Simulation summary

Crystal	Symmetry	Case	Method	Remark	Result
YAl3N4	No. 8	F interstitial, ordered alloy	r2SCAN	the guest may have taken a host atom's site; this charge state isn't settled	Bader charge on F for defect charge state q = +3 -0.92 e
cubic dysprosium sesquioxide	-	F at the O position	r2SCAN	-	Bader charge on F for defect charge state q = +1 -0.85 e
B4C	Cm	interstitial F	r2SCAN	-	Bader charge on F for defect charge state q = +1 -0.92 e; Bader charge on F for defect charge state q = -1 -0.89 e
HfZrO4 (hafnium zirconate)	No. 2	F interstitial, ordered alloy	r2SCAN	-	Bader charge on F for defect charge state q = -1 -0.80 e
wurtzite GaN	P63mc	interstitial F	r2SCAN	-	Bader charge on F for defect charge state q = +1 -0.53 e; Bader charge on F for defect charge state q = -1 -0.85 e
GeAsSe	Pnna	F on Se's site	r2SCAN+rVV10	-	Bader charge on F for defect charge state q = +1 -0.75 e; Bader charge on F for defect charge state q = 0 -0.75 e; Bader charge on F for defect charge state q = -1 -0.77 e
MgO (magnesium monoxide)	-	F at the O position	r2SCAN	-	Bader charge on F for defect charge state q = +1 -0.97 e
interstitial F in a stack of amorphous SiO2 sandwiched between Ru(0001) electrodes, with an excess of 1.1 O per nm²	-	embedded 3.5 Å in the electrode at interface 2, 10.5×10¹³ cm⁻²	PBEsol	one site in one model	Bader effective charge of the F atom (negative = electrons gained) -0.67 e
HfSiO4	I41/amd	F on O's site	r2SCAN	-	Bader charge on F for defect charge state q = +1 -0.88 e; Bader charge on F for defect charge state q = -1 -0.78 e
As2Se3 (diarsenic triselenide)	No. 12	F interstitial	r2SCAN+rVV10	-	Bader charge on F for defect charge state q = +1 -0.73 e; Bader charge on F for defect charge state q = -1 -0.75 e
2H-MoSe2	P63/mmc	F on Se's site	r2SCAN+rVV10	-	Bader charge on F for defect charge state q = +1 -0.72 e; Bader charge on F for defect charge state q = 0 -0.73 e; Bader charge on F for defect charge state q = -1 -0.74 e
Si2CN4	Aea2	F on N's site, on the 8b site with 1 C neighbours at a mean 1.21 Å	r2SCAN	-	Bader charge on F for defect charge state q = 0 -0.88 e
ZrO2 (zirconium(IV) oxide)	No. 137	F at the O position	r2SCAN	-	Bader charge on F for defect charge state q = +1 -0.82 e; Bader charge on F for defect charge state q = -1 -0.81 e
cubic SrTiO3	Pm-3m	F on O's site	r2SCAN	-	Bader charge on F for defect charge state q = +1 -0.84 e
interstitial F in a stack of monoclinic HfO2(001) between Ti3AlC(001) electrodes	-	4.1 Å inside the electrode from interface 1, 7.5×10¹³ per cm²	PBEsol	one site in one model	Bader effective charge of the F atom (negative = electrons gained) -1.00 e
hexagonal moly disilicide	-	F interstitial	r2SCAN	may be far off, from a poor partition	Bader charge on F for defect charge state q = +1 -1.02 e; Bader charge on F for defect charge state q = -1 -0.99 e